crystal  symmetry  functional  D(E) averaged from about 0.2 eV below to about 0.2 eV above E_F [states/eV per atom]  Fermi velocity averaged over the Fermi surface [10⁵ m/s]
Zr2ZnIn  Pmmm  PBEsol  0.710  3.662